Simulation summary

According to PBEsol, HfMgCaGe2 (Cmmm, No. 65) (+2% (001) biaxial strain) has a mean density of states in a window of roughly ±0.2 eV centred on EF of 0.306 states/eV per atom, a strain energy of 6.334 meV/atom and a mean in-plane stress σ∥ (positive = tensile) of 2.379 GPa.

According to AM05, CoTi (P-6m2, No. 187) has a mean density of states in a window of roughly ±0.2 eV centred on EF of 1.380 states/eV per atom and an average Fermi velocity of 2.224 10⁵ m/s.

At the LDA level, AgIn2 (R3m) (at 1.5 GPa) shows a mean density of states in a window of roughly ±0.2 eV centred on EF of 0.355 states/eV per atom.

According to PBE, NbZrN2 (P-6m2, No. 187) ((0001) in-plane biaxial strain of +3%, no out-of-plane cell relaxation) has a mean density of states in a window of roughly ±0.2 eV centred on EF of 0.484 states/eV per atom, an average Fermi velocity of 3.873 10⁵ m/s, a strain energy of 40.37 meV/atom and a mean in-plane stress σ∥ (positive = tensile) of 17.59 GPa.